First-principles data

r2SCAN50 predicts that Cs4Au2SbP (space group Amm2) has a volume of 38.6 Å³ per atom.
HISS predicts that triclinic Cu2InAlS2Se2 (space group P1) has a transverse speed of sound in a polycrystal of 2.530 km/s and an elastic Debye temperature of 303.5 K.
r2SCAN gives A15 Ti3Ir (space group Pm-3n) (+2.4% biaxial strain in the (001) plane) (remark: without LO-TO splitting) a top optical phonon of 340 cm⁻¹.
LDA predicts that Li2ZnSnS4 (space group I-42m) has an elastic constant C13 of 37.60 GPa, an elastic constant C33 of 62.12 GPa, an elastic constant C44 of 22.13 GPa, a Poisson's ratio (Hill average) of 0.327, a longitudinal speed of sound in a polycrystal of 4.745 km/s and a transverse speed of sound in a polycrystal of 2.407 km/s.